Computed values

| Crystal | Case | Functional | Remark | Result |
|---|---|---|---|---|
| amorphous InGaZnO4 (cooled at 270 K/ps) | O atom (neighbours Ga at 1.83 Å (which has 4 O), Zn at 1.98 Å (4 O), In at 2.08 Å (5 O)), defect-free, quenched sample 8, rearranged to a lower form, 1 eV broadening, energy scale calibrated to ZnO's measured peak | r2SCAN with a full core hole | such values missed their lab check; a learned potential made the glass | O K-edge onset energy (σ = 0.25 Mb) 531.78 eV; O K-edge XAS centroid (528–548 eV) 538.76 eV; O K-edge NEXAFS peak position (1st of 3) 534.2 eV; energy of the 2nd of 3 peaks in the O K-edge XANES 539.1 eV; O K-edge absorption peak energy (3rd of 3 peaks) 543.9 eV |
| amorphous Ga-Zn oxide (Ga:Zn = 1:2) | mean spectrum of 8 random O atoms, defect-free, quenched sample 3, 1 eV broadening, energy scale calibrated to ZnO's measured peak | LAK with a full core hole on r2SCAN geometries | such values missed their lab check; a learned potential made the glass | O K-edge onset energy (σ = 0.25 Mb) 532.39 eV; O K-edge XAS centroid (528–548 eV) 538.64 eV; position of the only O K-edge absorption peak 535.2 eV |
| amorphous phase of In-Ga-Zn-O with 2:3:1 cation stoichiometry | O atom (neighbours In at 2.08 Å (which has 5 O), In at 2.08 Å (6 O), Zn at 2.15 Å (5 O), In at 2.50 Å (5 O); 3.76 Å from the defect) at an O vacancy (charge 0; the missing O was bonded to 3 In and 1 Ga; nearest metals In at 1.7 Å, In at 2.3 Å, Ga at 2.5 Å, Ga at 2.8 Å and In at 2.8 Å), 1 eV broadening, energy scale calibrated to ZnO's measured peak | LAK with a full core hole on r2SCAN geometries | such values missed their lab check; a learned potential made the glass | O K-edge onset energy (σ = 0.25 Mb) 530.67 eV; O K-edge XAS centroid (528–548 eV) 538.13 eV; O K-edge NEXAFS peak position (1st of 2) 533.8 eV; energy of the 2nd of 2 peaks in the O K-edge XANES 538.9 eV |
| amorphous phase of In-Ga-Zn-O with 1:4:1 cation stoichiometry | O atom (of a hydroxyl; neighbours Zn at 1.91 Å (which has 4 O), In at 2.18 Å (6 O); H at 0.973 Å; 0.97 Å from the defect) at interstitial H (charge +1; as a hydroxyl; nearest metals Zn at 2.4 Å, Ga at 2.6 Å, In at 2.7 Å, Ga at 2.9 Å and Ga at 3.3 Å), 1 eV broadening, energy scale calibrated to ZnO's measured peak | LAK with a full core hole on r2SCAN geometries | such values missed their lab check; a learned potential made the glass | O K-edge onset energy (σ = 0.25 Mb) 533.58 eV; O K-edge XAS centroid (528–548 eV) 539.10 eV; O K-edge NEXAFS peak position (1st of 2) 535.7 eV; energy of the 2nd of 2 peaks in the O K-edge XANES 539.1 eV |
| amorphous In-Ga-Zn oxide (In:Ga:Zn = 1:1:2) | O atom (neighbours Ga at 1.83 Å (which has 4 O), Zn at 1.92 Å (4 O), Zn at 1.92 Å (4 O); 3.45 Å from the defect) at an O vacancy (charge +2; the missing O was bonded to 4 Zn; nearest metals Zn at 2.2 Å, Zn at 2.5 Å, Zn at 2.6 Å, Ga at 3.3 Å and Ga at 3.6 Å), 1 eV broadening, energy scale calibrated to ZnO's measured peak | r2SCAN with a full core hole | such values missed their lab check; a learned potential made the glass | O K-edge onset energy (σ = 0.25 Mb) 532.18 eV; O K-edge XAS centroid (528–548 eV) 538.66 eV; O K-edge NEXAFS peak position (1st of 2) 534.9 eV; energy of the 2nd of 2 peaks in the O K-edge XANES 547.0 eV |
| amorphous oxide of In and Ga in the atomic ratio 2:1 | O atom (of a hydroxyl; neighbours In at 2.09 Å (which has 7 O), In at 2.19 Å (6 O), In at 2.36 Å (6 O); H at 1.006 Å; 1.01 Å from the defect) at interstitial H (charge +1; as a hydroxyl; nearest metals In at 2.3 Å, In at 2.5 Å, In at 2.8 Å, In at 2.8 Å and In at 2.8 Å), 1 eV broadening, energy scale calibrated to ZnO's measured peak | r2SCAN with half a core hole | such values missed their lab check; a learned potential made the glass | O K-edge onset energy (σ = 0.25 Mb) 533.11 eV; O K-edge XAS centroid (528–548 eV) 540.36 eV; O K-edge NEXAFS peak position (1st of 2) 534.5 eV; energy of the 2nd of 2 peaks in the O K-edge XANES 541.1 eV |
| amorphous oxide of In and Ga in the atomic ratio 1:5 | O atom (neighbours Ga at 1.86 Å (which has 4 O), Ga at 1.87 Å (4 O), In at 2.17 Å (6 O)), defect-free, quenched sample 8, 1 eV broadening, energy scale calibrated to ZnO's measured peak | r2SCAN with half a core hole | such values missed their lab check; a learned potential made the glass | O K-edge onset energy (σ = 0.25 Mb) 532.44 eV; O K-edge XAS centroid (528–548 eV) 539.12 eV; O K-edge NEXAFS peak position (1st of 4) 534.3 eV; energy of the 2nd of 4 peaks in the O K-edge XANES 538.3 eV; O K-edge absorption peak energy (3rd of 4 peaks) 539.9 eV; location of the 4th of 4 maxima in the O K-edge absorption cross-section 544.4 eV |
| amorphous phase of In-Ga-Zn-O with 5:1:3 cation stoichiometry | O atom (neighbours Zn at 1.98 Å (which has 4 O), In at 2.10 Å (5 O), In at 2.26 Å (5 O), In at 2.28 Å (5 O)), defect-free, quenched sample 5, 1 eV broadening, energy scale calibrated to ZnO's measured peak | r2SCAN with half a core hole | such values missed their lab check; a learned potential made the glass | O K-edge onset energy (σ = 0.25 Mb) 531.42 eV; O K-edge XAS centroid (528–548 eV) 538.45 eV; O K-edge NEXAFS peak position (1st of 2) 533.9 eV; energy of the 2nd of 2 peaks in the O K-edge XANES 540.0 eV |
| amorphous In-Zn oxide (In:Zn = 5:1) | O atom (neighbours Zn at 1.98 Å (which has 4 O), In at 2.13 Å (4 O), In at 2.14 Å (6 O), In at 2.23 Å (6 O)), defect-free, quenched sample 4, 1 eV broadening, energy scale calibrated to ZnO's measured peak | LAK with a full core hole on r2SCAN geometries | such values missed their lab check; a learned potential made the glass | O K-edge onset energy (σ = 0.25 Mb) 532.06 eV; O K-edge XAS centroid (528–548 eV) 537.96 eV; O K-edge NEXAFS peak position (1st of 2) 534.5 eV; energy of the 2nd of 2 peaks in the O K-edge XANES 536.3 eV |
| amorphous Ga-Zn oxide (Ga:Zn = 1:1) | O atom (neighbours Ga at 1.85 Å (which has 4 O), Zn at 1.95 Å (4 O), Zn at 1.98 Å (4 O)), defect-free, quenched sample 2, rearranged to a lower form, 1 eV broadening, energy scale calibrated to ZnO's measured peak | LAK with a full core hole on r2SCAN geometries | such values missed their lab check; a learned potential made the glass | O K-edge onset energy (σ = 0.25 Mb) 531.90 eV; O K-edge XAS centroid (528–548 eV) 538.49 eV; O K-edge NEXAFS peak position (1st of 3) 535.1 eV; energy of the 2nd of 3 peaks in the O K-edge XANES 537.8 eV; O K-edge absorption peak energy (3rd of 3 peaks) 543.7 eV |
| amorphous oxide of Ga and Zn in the atomic ratio 2:1 | O atom (neighbours Ga at 1.81 Å (which has 4 O), Ga at 1.86 Å (5 O), Zn at 2.00 Å (4 O)), defect-free, quenched sample 1, 1 eV broadening, energy scale calibrated to ZnO's measured peak | r2SCAN with a full core hole | such values missed their lab check; a learned potential made the glass | O K-edge onset energy (σ = 0.25 Mb) 532.51 eV; O K-edge XAS centroid (528–548 eV) 539.10 eV; O K-edge NEXAFS peak position (1st of 3) 534.8 eV; energy of the 2nd of 3 peaks in the O K-edge XANES 539.5 eV; O K-edge absorption peak energy (3rd of 3 peaks) 543.7 eV |
| amorphous oxide of Ga and Zn in the atomic ratio 5:1 | O atom (neighbours Ga at 1.82 Å (which has 4 O), Ga at 1.91 Å (5 O), Ga at 2.01 Å (6 O)), defect-free, quenched sample 7, 1 eV broadening, energy scale calibrated to ZnO's measured peak | LAK with a full core hole on r2SCAN geometries | such values missed their lab check; a learned potential made the glass | O K-edge onset energy (σ = 0.25 Mb) 532.91 eV; O K-edge XAS centroid (528–548 eV) 539.03 eV; O K-edge NEXAFS peak position (1st of 2) 534.9 eV; energy of the 2nd of 2 peaks in the O K-edge XANES 538.9 eV |
| amorphous In-Ga-Zn oxide (In:Ga:Zn = 2:1:1) | O atom (neighbours Ga at 1.86 Å (which has 4 O), Zn at 2.04 Å (5 O), In at 2.18 Å (6 O), In at 2.46 Å (6 O)), defect-free, quenched sample 7, 1 eV broadening, energy scale calibrated to ZnO's measured peak | r2SCAN with a full core hole | such values missed their lab check; a learned potential made the glass | O K-edge onset energy (σ = 0.25 Mb) 531.89 eV; O K-edge XAS centroid (528–548 eV) 538.32 eV; position of the only O K-edge absorption peak 537.8 eV |
| amorphous oxide of In and Zn in the atomic ratio 1:3 | O atom (neighbours Zn at 1.94 Å (which has 4 O), Zn at 1.95 Å (4 O), Zn at 1.98 Å (4 O), Zn at 2.10 Å (4 O)), defect-free, quenched sample 6, 1 eV broadening, energy scale calibrated to ZnO's measured peak | LAK with a full core hole on r2SCAN geometries | such values missed their lab check; a learned potential made the glass | O K-edge onset energy (σ = 0.25 Mb) 531.88 eV; O K-edge XAS centroid (528–548 eV) 538.60 eV; O K-edge NEXAFS peak position (1st of 2) 535.0 eV; energy of the 2nd of 2 peaks in the O K-edge XANES 536.7 eV |
| amorphous In-Ga-Zn oxide (In:Ga:Zn = 3:1:1) | O atom (neighbours Ga at 1.82 Å (which has 4 O), In at 2.11 Å (6 O), In at 2.19 Å (5 O)), defect-free, quenched sample 7, 1 eV broadening, energy scale calibrated to ZnO's measured peak | LAK with a full core hole on r2SCAN geometries | such values missed their lab check; a learned potential made the glass | O K-edge onset energy (σ = 0.25 Mb) 532.21 eV; O K-edge XAS centroid (528–548 eV) 538.37 eV; O K-edge NEXAFS peak position (1st of 2) 534.1 eV; energy of the 2nd of 2 peaks in the O K-edge XANES 544.9 eV |
| amorphous oxide of In and Zn in the atomic ratio 2:1 | O atom (neighbours In at 2.05 Å (which has 5 O), In at 2.13 Å (4 O), In at 2.19 Å (5 O); 3.24 Å from the defect) at an O vacancy (charge 0; the missing O was bonded to 3 In and 1 Zn; nearest metals In at 2.0 Å, In at 2.1 Å, In at 2.5 Å, Zn at 2.8 Å and In at 3.0 Å), 1 eV broadening, energy scale calibrated to ZnO's measured peak | r2SCAN with a full core hole | such values missed their lab check; a learned potential made the glass; it may ionize in a larger cell | O K-edge onset energy (σ = 0.25 Mb) 530.65 eV; O K-edge XAS centroid (528–548 eV) 538.17 eV; O K-edge NEXAFS peak position (1st of 2) 532.7 eV; energy of the 2nd of 2 peaks in the O K-edge XANES 535.1 eV |
| amorphous oxide of In and Zn in the atomic ratio 1:2 | O atom (neighbours Zn at 1.94 Å (which has 4 O), Zn at 1.97 Å (4 O), Zn at 2.00 Å (4 O), In at 2.24 Å (6 O)), defect-free, quenched sample 5, 1 eV broadening, energy scale calibrated to ZnO's measured peak | LAK with a full core hole on r2SCAN geometries | such values missed their lab check; a learned potential made the glass | O K-edge onset energy (σ = 0.25 Mb) 531.96 eV; O K-edge XAS centroid (528–548 eV) 538.39 eV; O K-edge NEXAFS peak position (1st of 2) 534.4 eV; energy of the 2nd of 2 peaks in the O K-edge XANES 541.0 eV |
| amorphous oxide of In and Ga in the atomic ratio 1:2 | O atom (neighbours Ga at 1.88 Å (which has 4 O), Ga at 2.01 Å (5 O), In at 2.16 Å (5 O), In at 2.45 Å (5 O); 1.63 Å from the defect) at an O vacancy (charge +2; the missing O was bonded to 2 In and 1 Ga; nearest metals In at 2.1 Å, Ga at 2.2 Å, In at 2.5 Å, In at 2.9 Å and In at 3.1 Å), 1 eV broadening, energy scale calibrated to ZnO's measured peak | LAK with a full core hole on r2SCAN geometries | such values missed their lab check; a learned potential made the glass; includes a lasting rearrangement of the glass | O K-edge onset energy (σ = 0.25 Mb) 532.41 eV; O K-edge XAS centroid (528–548 eV) 538.27 eV; position of the only O K-edge absorption peak 535.3 eV |
| amorphous phase of In-Ga-Zn-O with 5:1:6 cation stoichiometry | O atom (neighbours Zn at 1.82 Å (which has 3 O), In at 2.09 Å (5 O), In at 2.10 Å (5 O)), defect-free, quenched sample 5, 1 eV broadening, energy scale calibrated to ZnO's measured peak | LAK with a full core hole on r2SCAN geometries | such values missed their lab check; a learned potential made the glass | O K-edge onset energy (σ = 0.25 Mb) 531.39 eV; O K-edge XAS centroid (528–548 eV) 538.62 eV; O K-edge NEXAFS peak position (1st of 3) 533.4 eV; energy of the 2nd of 3 peaks in the O K-edge XANES 537.8 eV; O K-edge absorption peak energy (3rd of 3 peaks) 545.8 eV |
| amorphous In-Ga-Zn oxide (In:Ga:Zn = 1:3:2) | O atom (of a hydroxyl; neighbours Zn at 2.08 Å (which has 4 O), Zn at 2.08 Å (4 O), In at 2.17 Å (6 O); H at 0.987 Å; 0.99 Å from the defect) at interstitial H (charge +1; as a hydroxyl; nearest metals Zn at 2.5 Å, Zn at 2.5 Å, In at 2.6 Å, In at 2.7 Å and In at 2.8 Å), 1 eV broadening, energy scale calibrated to ZnO's measured peak | r2SCAN with half a core hole | such values missed their lab check; a learned potential made the glass | O K-edge onset energy (σ = 0.25 Mb) 533.92 eV; O K-edge XAS centroid (528–548 eV) 539.88 eV; O K-edge NEXAFS peak position (1st of 2) 536.6 eV; energy of the 2nd of 2 peaks in the O K-edge XANES 539.0 eV |
| amorphous phase of In-Ga-Zn-O with 3:2:1 cation stoichiometry | O atom (neighbours Ga at 1.81 Å (which has 4 O), In at 2.07 Å (5 O), In at 2.13 Å (6 O); 3.73 Å from the defect) at an O vacancy (charge 0; the missing O was bonded to 2 In, 1 Ga and 1 Zn; nearest metals Ga at 1.5 Å, In at 2.1 Å, In at 2.6 Å, Zn at 2.9 Å and Zn at 3.0 Å), 1 eV broadening, energy scale calibrated to ZnO's measured peak | r2SCAN with half a core hole | such values missed their lab check; a learned potential made the glass | O K-edge onset energy (σ = 0.25 Mb) 531.53 eV; O K-edge XAS centroid (528–548 eV) 539.14 eV; O K-edge NEXAFS peak position (1st of 4) 534.8 eV; energy of the 2nd of 4 peaks in the O K-edge XANES 536.6 eV; O K-edge absorption peak energy (3rd of 4 peaks) 538.2 eV; location of the 4th of 4 maxima in the O K-edge absorption cross-section 541.4 eV |
| amorphous In-Ga-Zn oxide (In:Ga:Zn = 1:3:6) | O atom (neighbours Ga at 1.84 Å (which has 4 O), Ga at 1.89 Å (4 O), Zn at 2.01 Å (5 O)), defect-free, quenched sample 5, 1 eV broadening, energy scale calibrated to ZnO's measured peak | r2SCAN with half a core hole | such values missed their lab check; a learned potential made the glass | O K-edge onset energy (σ = 0.25 Mb) 532.17 eV; O K-edge XAS centroid (528–548 eV) 538.97 eV; O K-edge NEXAFS peak position (1st of 2) 538.0 eV; energy of the 2nd of 2 peaks in the O K-edge XANES 541.9 eV |
| amorphous oxide of Ga and Zn in the atomic ratio 1:5 | O atom (neighbours Ga at 1.83 Å (which has 4 O), Zn at 1.93 Å (4 O), Zn at 1.94 Å (4 O)), defect-free, quenched sample 2, 1 eV broadening, energy scale calibrated to ZnO's measured peak | LAK with a full core hole on r2SCAN geometries | such values missed their lab check; a learned potential made the glass | O K-edge onset energy (σ = 0.25 Mb) 532.00 eV; O K-edge XAS centroid (528–548 eV) 538.75 eV; O K-edge NEXAFS peak position (1st of 3) 534.2 eV; energy of the 2nd of 3 peaks in the O K-edge XANES 542.5 eV; O K-edge absorption peak energy (3rd of 3 peaks) 545.6 eV |
| amorphous oxide of In and Zn in the atomic ratio 1:5 | O atom (neighbours Zn at 1.96 Å (which has 4 O), Zn at 2.00 Å (4 O), Zn at 2.12 Å (4 O), In at 2.24 Å (6 O)), defect-free, quenched sample 6, 1 eV broadening, energy scale calibrated to ZnO's measured peak | r2SCAN with a full core hole | such values missed their lab check; a learned potential made the glass | O K-edge onset energy (σ = 0.25 Mb) 531.43 eV; O K-edge XAS centroid (528–548 eV) 538.38 eV; O K-edge NEXAFS peak position (1st of 2) 533.4 eV; energy of the 2nd of 2 peaks in the O K-edge XANES 538.9 eV |
| amorphous phase of In-Ga-Zn-O with 3:1:2 cation stoichiometry | O atom (neighbours Zn at 1.95 Å (which has 4 O), In at 2.13 Å (5 O), In at 2.16 Å (5 O), In at 2.17 Å (6 O); 2.59 Å from the defect) at an O vacancy (charge 0; the missing O was bonded to 4 In; nearest metals In at 2.0 Å, In at 2.1 Å, In at 2.2 Å, In at 2.6 Å and Ga at 3.5 Å), 1 eV broadening, energy scale calibrated to ZnO's measured peak | r2SCAN with half a core hole | such values missed their lab check; a learned potential made the glass; includes a lasting rearrangement of the glass | O K-edge onset energy (σ = 0.25 Mb) 531.05 eV; O K-edge XAS centroid (528–548 eV) 538.68 eV; O K-edge NEXAFS peak position (1st of 4) 533.4 eV; energy of the 2nd of 4 peaks in the O K-edge XANES 535.6 eV; O K-edge absorption peak energy (3rd of 4 peaks) 538.0 eV; location of the 4th of 4 maxima in the O K-edge absorption cross-section 541.7 eV |
| amorphous oxide of In and Zn in the atomic ratio 1:1 | O atom (neighbours Zn at 1.95 Å (which has 4 O), Zn at 2.00 Å (4 O), Zn at 2.02 Å (4 O), In at 2.13 Å (5 O)), defect-free, quenched sample 7, 1 eV broadening, energy scale calibrated to ZnO's measured peak | r2SCAN with half a core hole | such values missed their lab check; a learned potential made the glass | O K-edge onset energy (σ = 0.25 Mb) 531.91 eV; O K-edge XAS centroid (528–548 eV) 538.86 eV; O K-edge NEXAFS peak position (1st of 4) 534.3 eV; energy of the 2nd of 4 peaks in the O K-edge XANES 536.3 eV; O K-edge absorption peak energy (3rd of 4 peaks) 538.3 eV; location of the 4th of 4 maxima in the O K-edge absorption cross-section 543.8 eV |
| amorphous In-Ga-Zn oxide (In:Ga:Zn = 2:1:3) | O atom (neighbours Ga at 1.82 Å (which has 4 O), Zn at 1.90 Å (4 O), In at 2.21 Å (6 O), In at 2.63 Å (6 O)), defect-free, quenched sample 3, 1 eV broadening, energy scale calibrated to ZnO's measured peak | LAK with a full core hole on r2SCAN geometries | such values missed their lab check; a learned potential made the glass | O K-edge onset energy (σ = 0.25 Mb) 532.12 eV; O K-edge XAS centroid (528–548 eV) 538.54 eV; O K-edge NEXAFS peak position (1st of 3) 533.8 eV; energy of the 2nd of 3 peaks in the O K-edge XANES 538.2 eV; O K-edge absorption peak energy (3rd of 3 peaks) 546.0 eV |